formula & symmetry & theory & result \\
\hline
K$_{2}$LiCoH$_{6}$ & P-3m1 & r2SCAN+SOC & valence spin splitting 0.00 meV; valence spin splitting coefficient α 0.00 eV Å; conduction spin splitting 0.00 meV; conduction spin splitting coefficient α 0.00 eV Å \\
Tl$_{3}$Cu$_{3}$V$_{2}$S$_{8}$ & C2 & r2SCAN+SOC & valence spin splitting 1 meV; conduction spin splitting 60 meV; conduction spin splitting coefficient α 0.29 eV Å \\
Y$_{2}$SiCl$_{2}$ & P-3m1 & r2SCAN+SOC & valence spin splitting 0.00 meV; valence spin splitting coefficient α 0.00 eV Å; conduction spin splitting 0.00 meV; conduction spin splitting coefficient α 0.00 eV Å \\
RbLiCrO4 & P63 & r2SCAN+SOC & valence spin splitting 11 meV; conduction spin splitting 0.00 meV \\
Cs$_{3}$Mg$_{2}$PaS$_{6}$ & C2/m & r2SCAN+SOC & valence spin splitting 0.00 meV; valence spin splitting coefficient α 0.00 eV Å; conduction spin splitting 0.00 meV; conduction spin splitting coefficient α 0.00 eV Å \\
Na$_{2}$NpN$_{3}$ & C2/m & r2SCAN+SOC & valence spin splitting 0.00 meV; valence spin splitting coefficient α 0.00 eV Å; conduction spin splitting 0.00 meV; conduction spin splitting coefficient α 0.00 eV Å \\
C13H9N3O6S4 & P-1 & r2SCAN+SOC & valence spin splitting 0.00 meV; valence spin splitting coefficient α 0.00 eV Å; conduction spin splitting 0.00 meV; conduction spin splitting coefficient α 0.00 eV Å \\
K$_{6}$GeBr$_{8}$ & R-3 & r2SCAN+SOC & valence spin splitting 0.00 meV; valence spin splitting coefficient α 0.00 eV Å; conduction spin splitting 0.00 meV; conduction spin splitting coefficient α 0.00 eV Å \\
RbLuO$_{2}$ & P6$_{3}$/mmc & r2SCAN+SOC & valence spin splitting 0.00 meV; valence spin splitting coefficient α 0.00 eV Å; conduction spin splitting 0.00 meV; conduction spin splitting coefficient α 0.00 eV Å \\
CsPb(HF2)3 & R-3 & r2SCAN+SOC & valence spin splitting 0.00 meV; valence spin splitting coefficient α 0.00 eV Å; conduction spin splitting 0.00 meV; conduction spin splitting coefficient α 0.00 eV Å \\
IrSbS & Pca2$_{1}$ & r2SCAN+SOC & valence spin splitting 89 meV; conduction spin splitting 11 meV; conduction spin splitting coefficient α 0.25 eV Å \\
TlCdZrF7 & Cmcm & r2SCAN+SOC & valence spin splitting 0.00 meV; valence spin splitting coefficient α 0.00 eV Å; conduction spin splitting 0.00 meV; conduction spin splitting coefficient α 0.00 eV Å \\
Tl$_{2}$BiF$_{5}$ & Immm & r2SCAN+SOC & valence spin splitting 0.00 meV; valence spin splitting coefficient α 0.00 eV Å; conduction spin splitting 0.00 meV; conduction spin splitting coefficient α 0.00 eV Å \\
Cs$_{2}$GaF$_{5}$ & P4/mmm & r2SCAN+SOC & valence spin splitting 0.00 meV; valence spin splitting coefficient α 0.00 eV Å; conduction spin splitting 0.00 meV; conduction spin splitting coefficient α 0.00 eV Å \\
C$_{36}$H$_{26}$Cl$_{2}$N$_{2}$O$_{8}$ & P-1 & r2SCAN+SOC & valence spin splitting 0.00 meV; valence spin splitting coefficient α 0.00 eV Å; conduction spin splitting 0.00 meV; conduction spin splitting coefficient α 0.00 eV Å \\
Rb$_{3}$YAc$_{2}$O$_{6}$ & C2/m & r2SCAN+SOC & valence spin splitting 0.00 meV; valence spin splitting coefficient α 0.00 eV Å; conduction spin splitting 0.00 meV; conduction spin splitting coefficient α 0.00 eV Å \\
C9H10N4O3 & P-1 & r2SCAN+SOC & valence spin splitting 0.00 meV; valence spin splitting coefficient α 0.00 eV Å; conduction spin splitting 0.00 meV; conduction spin splitting coefficient α 0.00 eV Å \\
Sr$_{5}$Nb$_{4}$O$_{15}$ & P-3m1 & r2SCAN+SOC & valence spin splitting 0.00 meV; valence spin splitting coefficient α 0.00 eV Å; conduction spin splitting 0.00 meV; conduction spin splitting coefficient α 0.00 eV Å \\
KInZrF$_{6}$ & P-31c & r2SCAN+SOC & valence spin splitting 0.00 meV; valence spin splitting coefficient α 0.00 eV Å; conduction spin splitting 0.00 meV; conduction spin splitting coefficient α 0.00 eV Å \\
Cs$_{2}$LiCaCl$_{5}$ & Cmc2$_{1}$ & r2SCAN+SOC & valence spin splitting 0.00 meV; conduction spin splitting 0.00 meV \\
barium gallate & Cmc2$_{1}$ & r2SCAN+SOC & valence spin splitting 1 meV; conduction spin splitting 0.00 meV \\
ordered Cd$_{0.5}$Zn$_{0.5}$Se$_{0.5}$S$_{0.5}$ & R3m & r2SCAN+SOC & valence spin splitting 0.00 meV; conduction spin splitting 0.00 meV \\
C$_{7}$H$_{11}$LaN$_{10}$O$_{6}$ & I2$_{1}$2$_{1}$2$_{1}$ & r2SCAN+SOC & valence spin splitting 0.00 meV; conduction spin splitting 0.00 meV \\
RbNa$_{2}$B$_{6}$O$_{10}$Br & Pnma & r2SCAN+SOC & valence spin splitting 0.00 meV; valence spin splitting coefficient α 0.00 eV Å; conduction spin splitting 0.00 meV; conduction spin splitting coefficient α 0.00 eV Å \\
TlHgRhF6 & P312 & r2SCAN+SOC & valence spin splitting 160 meV; conduction spin splitting 120 meV \\
C$_{8}$H$_{14}$O$_{10}$ & P2$_{1}$/c & r2SCAN+SOC & valence spin splitting 0.00 meV; valence spin splitting coefficient α 0.00 eV Å; conduction spin splitting 0.00 meV; conduction spin splitting coefficient α 0.00 eV Å \\
SrCuAs & I4$_{1}$md & r2SCAN+SOC & valence spin splitting 16 meV; conduction spin splitting 5 meV; conduction spin splitting coefficient α 0.19 eV Å \\
C$_{21}$H$_{16}$O$_{3}$ & P2$_{1}$ & r2SCAN+SOC & valence spin splitting 0.00 meV; conduction spin splitting 0.00 meV \\
RbNi$_{2}$S$_{3}$ & R-3m & r2SCAN+SOC & valence spin splitting 0.00 meV; valence spin splitting coefficient α 0.00 eV Å; conduction spin splitting 0.00 meV; conduction spin splitting coefficient α 0.00 eV Å \\
SrB$_{4}$S$_{7}$ & Pmn2$_{1}$ & r2SCAN+SOC & valence spin splitting 0.00 meV; conduction spin splitting 1 meV \\
Cs$_{2}$TlInI$_{4}$ & P2/m & r2SCAN+SOC & valence spin splitting 0.00 meV; valence spin splitting coefficient α 0.00 eV Å; conduction spin splitting 0.00 meV; conduction spin splitting coefficient α 0.00 eV Å \\
C12H22BN & P21 & r2SCAN+SOC & valence spin splitting 0.00 meV; conduction spin splitting 0.00 meV \\